Simulation summary

Task: estimate the rev-vdW-DF2 result for the elementary step cyclo[CH2CH2CH2CHCH]* → cyclo[CH2CH2CHCHCH]* + H* on the Al/Ru-terminated RuAl(110) surface (remark: this method missed its lab check).
Answer: barrier height from the adsorbed reactant to the transition state 0.32 eV and E_TS − E(gas-phase reactant) -1.09 eV

Task: estimate the RPBE on r2SCAN geometries result for amorphous Ru50Ti50 with one Ti atom replaced by In (mean over sites) (remark: the same calculation in r2SCAN missed its lab check; a learned potential made the glass; only 1 site gave a value; sites were chosen for an easy hop of the host's atom).
Answer: E_a(vacancy hop) − E_a(Ti self-hop), from barrier difference minus vacancy binding 0.03 eV

Task: estimate the HSE06 on r2SCAN geometries result for an O atom (bonded to 3 In; to 2 In and 1 Zn without the defect; 3.77 Å from the defect) at an O vacancy (charge +2; the missing O was bonded to 1 Ga and 2 Zn; nearest metals Zn at 2.4 Å, Zn at 2.5 Å, Ga at 3.0 Å, Zn at 3.1 Å and Ga at 3.3 Å) in amorphous multicomponent oxide with In, Ga and Zn cations in a mole ratio of 1:1:2 (remark: such values missed their lab check; a learned potential made the glass).
Answer: C_Q(¹⁷O) 4.70 MHz

Q: What does rev-vdW-DF2 give for Et3Ga on the bare (110) face of Ta (coverage 0.81 per nm², intact) (remark: at best metastable, as a reacted form is lower in r2SCAN+rVV10)?
A: The shortest adsorbate–surface Ga–Ta distance is 2.76 Å.

Task: estimate the r2SCAN on r2SCAN+rVV10 geometries result for a surface O atom (bonded to 3 Al, and to Si of the adsorbate; 2.7 Å below the adsorbate-free surface's top heavy atom; one of 3 alike) beside the adsorbed product of the step O-H* + SiH3(NiPr2) → O-SiH3* + HNiPr2 on chlorinated α-Al2O3(0001), with 5.1 terminal Cl and 5.1 bridging OH per nm² (coverage 0.73 per nm²) (remark: the product may have lower forms).
Answer: Bader effective charge of oxygen in the ground state -1.69 e, q_Bader(O) with the core hole (hole charge included) -0.99 e and range of initial-state O 1s core-level shifts among like atoms (max − min) 0.18 eV

Task: estimate the DD-PBE0 on HSE06 geometries result for an interstitial W atom in hexagonal GaN (charge +2, spin 1, about Cs symmetry, nucleus: Ga with 4 N at 1.91 to 2.00 Å, 2.86 Å from the atom with the most spin) (remark: the isotropic part lacks core polarization).
Answer: isotropic hyperfine parameter a(⁶⁹Ga) 48.7 MHz and b(⁶⁹Ga) (axial hf term, A∥ = a + 2b) 2.26 MHz

Q: What does LAK on r2SCAN geometries give for a Zn atom (bonded to 4 O at 1.88 to 2.14 Å) in amorphous indium-zinc oxide (1:1 In:Zn) (defect-free, quenched sample 5) (remark: such values missed their lab check; a learned potential made the glass)?
A: The C_Q(⁶⁷Zn) is 26.7 MHz.

Task: estimate the PBE0-D3(BJ) on r2SCAN+rVV10 geometries result for the reaction P-O + HCl → P-Cl + H-O of one molecule with one P-O bond in borophosphosilicate glass with three B and two P to 14 Si (modelled as Si28B6P4O75) (at one 1.56 Å bond picked as typical, with the attacked P bonded to 4 O, and the leaving O to 1 P and 1 Si at an angle of 147° to the bond) (remark: not checked against measurements; the glass is a bond-switching model).
Answer: energy of the unreacted molecule adjacent to the bond vs. the isolated molecule and guest-free glass 0.08 eV

Task: estimate the r2SCAN+rVV10 result for polar o-ZrO2 co-doped on the cation sublattice with Y (6.25%) and W (3.12%) (stress-free, one quasi-random Zr29Y2WO64 cell, lowest unconstrained path found for polarization reversal in 32 formula units).
Answer: saddle-point volume per cation site 34.38 Å³ and computed E_gap (at the transition state) 3.38 eV

Q: What does RPBE//rev-vdW-DF2 give for Al(CH3)2Cl on Rh(100) (remark: the same calculation in rev-vdW-DF2 missed its lab check; some starts fell apart, so it may be short-lived)?
A: The adsorption energy ΔE_ads (exothermic negative) is -0.81 eV and the E_f (vs. Al(s), CH4(g), HCl(g), H2(g)) is -0.56 eV.

Q: What does transition-state theory on r2SCAN+rVV10 give for the reaction Ge-Se + CH3OH → Ge-OCH3 + H-Se of one molecule with one Ge-Se bond in GeSe (amorphous) (at one 2.41 Å bond picked for a low transition state and for a low product, with the attacked Ge bonded to 1 Se and 3 Ge, and the leaving Se to 2 Ge at an angle of 113° to the bond) (remark: not checked against measurements; a learned potential made the glass; the attacked bond doesn't fully break; no tunnelling or back reaction)?
A: The log10 of the frequency factor in s⁻¹ at 900 °C, zero-point term included is 13.2.

Q: What does PBEsol ΔSCF on r2SCAN+rVV10 geometries give for an Al atom (bonded to 3 Cl, and to O of the surface) of intact adsorbed AlCl3 on hydroxylated anatase TiO2(001), with 4.7 terminal OH per nm² (coverage 0.78 per nm²) (remark: its lab check passed, but had no case like this; the real surface's full reconstruction is left out; its calibration, in a metal, may not carry over)?
A: The Al 2p3/2 binding energy (referenced to the vacuum level of the adsorbate-free surface, calibrated to one measured line) is 79.98 eV.